First-principles data

1. GaRu2Al [Fm-3m]: GGA-PBEsol bulk modulus B 225 GPa
2. AuCu3-type YSn3 [Pm-3m]: GGA-PBEsol bulk modulus B 66 GPa
3. Cd3SeTe2 [P3m1]: PET-OMAD-S (machine-learned potential) bulk modulus B 43 GPa
4. Nb3W3PtAl [R3]: SevenNet-l3i5 (machine-learned potential) bulk modulus B 202 GPa
5. cubic KCuH<sub>3</sub> [No. 221]: GGA-PBE bulk modulus B 55 GPa
6. Au3InSn4 [P-3m1]: PET-MAD-S 1.6 (machine-learned potential) bulk modulus B 55 GPa
7. orthorhombic AgTlS [No. 62]: r²SCAN bulk modulus B 34 GPa
8. cubic Ir<sub>3</sub>RhAl<sub>4</sub> [No. 229]: PET-OMat-S (machine-learned potential) bulk modulus B 218 GPa